Task: estimate the GGA-PBEsol result for CdPoO3 (Pna21).
Answer: Debye sound velocity 2.17 km/s, highest acoustic velocity v_max over all propagation directions 4.55 km/s, slowest speed of sound in any crystal direction 1.37 km/s, longitudinal acoustic impedance of the polycrystalline aggregate 34.5 MRayl and Cahill's glass limit of the phonon thermal conductivity at 300 K 0.70 W/mK

Task: estimate the r²SCAN result for tetragonal copper zinc germanium sulfide (P-42c, tetragonal).
Answer: Debye sound velocity 3.21 km/s, highest acoustic velocity v_max over all propagation directions 5.87 km/s, slowest speed of sound in any crystal direction 2.28 km/s, longitudinal acoustic impedance of the polycrystalline aggregate 24.2 MRayl and Cahill's glass limit of the phonon thermal conductivity at 300 K 0.81 W/mK

Task: estimate the r²SCAN result for chalcopyrite copper gallium diselenide.
Answer: Debye sound velocity 2.67 km/s, highest acoustic velocity v_max over all propagation directions 4.82 km/s, slowest speed of sound in any crystal direction 1.90 km/s, longitudinal acoustic impedance of the polycrystalline aggregate 25.0 MRayl and Cahill's glass limit of the phonon thermal conductivity at 300 K 0.62 W/mK

Q: What does r2SCAN+rVV10 give for Be2P2O7 (C2)?
A: The Debye sound velocity is 4.90 km/s, the highest acoustic velocity v_max over all propagation directions is 9.35 km/s, the slowest speed of sound in any crystal direction is 3.63 km/s, the longitudinal acoustic impedance of the polycrystalline aggregate is 17.9 MRayl and the Cahill's glass limit of the phonon thermal conductivity at 300 K is 1.37 W/mK.

Q: What does r2SCAN+rVV10 give for hexagonal RbVCl3 (P6_3/mmc, hexagonal)?
A: The Debye sound velocity is 1.63 km/s, the highest acoustic velocity v_max over all propagation directions is 4.05 km/s, the slowest speed of sound in any crystal direction is 0.86 km/s, the longitudinal acoustic impedance of the polycrystalline aggregate is 10.6 MRayl and the Cahill's glass limit of the phonon thermal conductivity at 300 K is 0.40 W/mK.

Task: estimate the r²SCAN result for tetragonal strontium metatantalate (P4/mmm, tetragonal).
Answer: Debye sound velocity 4.06 km/s, highest acoustic velocity v_max over all propagation directions 7.87 km/s, slowest speed of sound in any crystal direction 2.87 km/s, longitudinal acoustic impedance of the polycrystalline aggregate 50.9 MRayl and Cahill's glass limit of the phonon thermal conductivity at 300 K 1.15 W/mK

Task: estimate the r2SCAN+U result for NiO2 (R-3m).
Answer: Debye sound velocity 1.83 km/s, highest acoustic velocity v_max over all propagation directions 8.70 km/s, slowest speed of sound in any crystal direction 1.03 km/s, longitudinal acoustic impedance of the polycrystalline aggregate 24.4 MRayl and Cahill's glass limit of the phonon thermal conductivity at 300 K 1.13 W/mK

Q: What does GGA-PBEsol give for tetragonal LaRu2AsP (P4/nmm, tetragonal) (remark: metallic, and in good metals electrons carry most of the heat)?
A: The Debye sound velocity is 2.92 km/s, the highest acoustic velocity v_max over all propagation directions is 6.21 km/s, the slowest speed of sound in any crystal direction is 1.94 km/s, the longitudinal acoustic impedance of the polycrystalline aggregate is 40.6 MRayl and the Cahill's glass limit of the phonon thermal conductivity at 300 K is 0.78 W/mK.

Task: estimate the r²SCAN result for wurtzite-derived BeCN2.
Answer: Debye sound velocity 10.58 km/s, highest acoustic velocity v_max over all propagation directions 15.89 km/s, slowest speed of sound in any crystal direction 8.96 km/s, longitudinal acoustic impedance of the polycrystalline aggregate 49.5 MRayl and Cahill's glass limit of the phonon thermal conductivity at 300 K 1.89 W/mK

Task: estimate the r2SCAN+rVV10 result for rhombohedral cesium dichloroiodide (R-3m, rhombohedral).
Answer: Debye sound velocity 1.62 km/s, highest acoustic velocity v_max over all propagation directions 3.12 km/s, slowest speed of sound in any crystal direction 1.17 km/s, longitudinal acoustic impedance of the polycrystalline aggregate 10.5 MRayl and Cahill's glass limit of the phonon thermal conductivity at 300 K 0.29 W/mK

Q: What does r²SCAN give for RbV2HTe2 (P4/mmm)?
A: The Debye sound velocity is 2.45 km/s, the highest acoustic velocity v_max over all propagation directions is 4.28 km/s, the slowest speed of sound in any crystal direction is 2.08 km/s, the longitudinal acoustic impedance of the polycrystalline aggregate is 18.9 MRayl and the Cahill's glass limit of the phonon thermal conductivity at 300 K is 0.53 W/mK.